{"compound": "single Co adatom on freestanding single-layer h-BN with an B-centred tetravacancy (central B and its three neighbours removed)", "method": "RPBE on r2SCAN+rVV10 geometries", "remark": "the same calculation in r2SCAN+rVV10 missed its lab check", "binding energy (at its deepest site, against the free atom, positive if bound) [eV]": 2.45, "energy relative to an adatom on the pristine sheet (at its deepest site) [eV]": -2.44}
{"compound": "Ir (iridium)", "space_group": "Fm-3m", "system": "N_i–N_i defect pair, 108-site supercell", "method": "RPBE on rescaled r2SCAN geometries", "remark": "not checked against measurements; the interaction reaches far, so further shells and periodic images may matter", "binding energy (of the most stable configuration found, positive if they attract) [eV]": 0.308}
{"compound": "SiCl3CH3 on the (111) surface of nickel", "method": "rev-vdW-DF2", "remark": "this method missed its lab check", "adsorption energy (negative if bound) [eV]": -0.48, "formation energy (against CH4(g), SiH4(g), HCl(g) and H2(g)) [eV]": -2.86}
{"compound": "isolated Ru adatom at the B-type step of Ru(0001), triangular microfacet, with every third step-edge site occupied by Ge", "method": "transition-state theory on PBEsol", "remark": "the same calculation in r2SCAN+rVV10 missed its lab check on barriers; the adatom is metastable, as it's lower once it enters or rearranges the surface; functionals disagree on its spin; the added element's arrangement is assumed", "rate per path of hopping along the step's foot (25 °C) [s⁻¹]": 0.30, "rate per path of hopping along the step's foot (100 °C) [s⁻¹]": 110, "rate per path of hopping along the step's foot (250 °C) [s⁻¹]": 90000, "rate per path of hopping along the step's foot (400 °C) [s⁻¹]": 3.8e+06}
{"compound": "amorphous In-Ga-Zn-O (In:Ga:Zn = 1:1:2)", "system": "O atom (neighbours Ga at 1.85 Å (which has 4 O), Zn at 1.98 Å (3 O), Zn at 2.01 Å (4 O), Zn at 2.29 Å (4 O); 2.66 Å from the defect) at an O vacancy holding one H (charge -1; as H on metal; the missing O was bonded to 1 In and 2 Zn; nearest metals Zn at 1.6 Å, Zn at 1.9 Å, In at 2.0 Å, Zn at 3.0 Å and Zn at 3.1 Å)", "method": "r2SCAN", "remark": "such values missed their lab check; a learned potential made the glass; it may ionize in a larger cell; metals trap two of the electrons, and in HSE06 such forms are almost never as stable as charge +1", "quadrupole coupling C_Q of ¹⁷O [MHz]": -3.59, "field-gradient asymmetry η": 0.70}
{"compound": "bare RuAl(110) surface", "system": "C atom (bonded to 2 C and O, and to Ru of the surface; one of 2 alike) of intact adsorbed acetylacetone (enol), coverage 1.00 per nm²", "method": "RPBE ΔSCF on r2SCAN+rVV10 geometries", "remark": "not checked against measurements", "core-level C 1s binding-energy shift (relative to C bonded to O and 2 C in gaseous Hacac, 1.31, 1.38 and 1.49 Å from its heavy neighbours, after adding the adsorbate-free surface's work function) [eV]": -2.21}
{"compound": "bare (-111) surface of the monoclinic polymorph of HfO2", "system": "ordered monolayer of the sulfonic acid C12H26O3S (R-SO3H → RSO3* + H*, R = dodecyl, H* on a surface anion), 2.29 molecules per nm², 1 per cell", "method": "rev-vdW-DF2", "remark": "this kind of calculation missed its lab check; such changes were mostly too negative", "change in work function on coating (the step in the vacuum level, with no band bending) [eV]": -1.32}
{"compound": "splitting of surface-bound SiCl into adsorbed chlorine and silicon atoms on Mo(321)", "method": "optB88-vdW//rev-vdW-DF2", "remark": "not checked against measurements", "reaction energy (each species adsorbed separately) [eV]": -1.40}
{"compound": "Ir_2 adsorbed on pristine rutile TiO2(110)", "system": "lowest flat-lying form", "method": "r2SCAN+rVV10", "remark": "depends on the slab's thickness", "shortest Ir-Ir distance within the cluster [Å]": 2.54, "shortest distance to a surface O atom [Å]": 1.95, "net Bader charge on the cluster [e]": 0.43, "net Hirshfeld spin moment on the cluster [μB]": 0.0, "adhesion energy against the free cluster frozen in this shape (positive if bound) [eV]": 4.59}
{"compound": "electron-attachment-induced fragmentation of vapor-phase CHF2O into COF2⁻ and neutral H", "system": "parent molecule: difluoromethoxy radical", "method": "B2GP-PLYP-D3(BJ)//ωB97X-D3(BJ)", "remark": "not checked against measurements", "thermochemical threshold energy at 0 K [eV]": 0.07}
{"compound": "Si (silicon)", "system": "tungsten substitutional, charge 0, spin 1, about Td symmetry", "method": "PBEsol on HSE06 geometries", "net spin on all the Si atoms [electrons]": 0.65, "net spin on all the W atoms [electrons]": 1.35}
{"compound": "Cu (111), bare", "system": "reaction [C4H10O3P]* + Ru(dmbd)(CO)3 → [C4H10O3P]Ru(dmbd)(CO)2* + CO (Ru(dmbd)(CO)3 = tricarbonyl(2,3-dimethylbutadiene)ruthenium) at a full inhibitor layer of butylphosphonic acid (bound by BuPO3H2 → PC4H10O3* + ½ H2; 5.4 per nm²), 1.48 nm² cell", "method": "r2SCAN+rVV10", "remark": "not checked against measurements; from a constrained structure, not a true saddle", "transition-state energy (relative to the separated reactants) [eV]": 5.41, "activation barrier (from the adsorbed state) [eV]": 5.84}
{"compound": "5-layer stack of MoS2 in AbA BaB CbC BcB CbC stacking", "system": "sites lettered from the bottom, anions in capitals", "method": "rev-vdW-DF2", "remark": "not checked against measurements", "valence band maximum relative to the vacuum above [eV]": -5.513, "conduction band minimum relative to the vacuum above [eV]": -4.588}
{"compound": "monoclinic zirconia", "system": "silicon-for-zirconium substitution, net spin 0 μB at charge 0 and 1 μB at charge -1, in a metastable form at charge -1", "method": "DD-r2SCAN", "remark": "from an extrapolated curve; such values missed their lab check", "relaxation energy (charge -1, from the geometry of charge 0) [eV]": 0.76, "Huang Rhys factor (charge -1, from the geometry of charge 0)": 16}
{"compound": "YCl3 + Si2H6 → Y(SiH3)Cl2 + SiH3Cl (silylation, gas phase)", "method": "PW6B95-D3(BJ)//ωB97X-D3(BJ)", "remark": "not checked against measurements; the saddle lies below the separated products", "activation enthalpy at 298 K (from separated reactants, singlet path) [kJ/mol]": 88.8}
{"compound": "Hf-doped InGaZnO4 (R3m, 25% of Zn sites substituted, 3.1×10²¹ cm⁻³)", "system": "crystal with Ga and Zn in separate layers, periodic array of neutral dopants, at the undoped r2SCAN lattice, no spin-orbit coupling", "method": "HSE06 on r2SCAN geometries", "remark": "not checked against measurements", "Fermi level above the conduction band edge (undoped host with as many electrons in rigid bands) [eV]": 2.748, "density of states at the Fermi level (undoped host with as many electrons in rigid bands) [per eV per cm³]": 5.3e+21}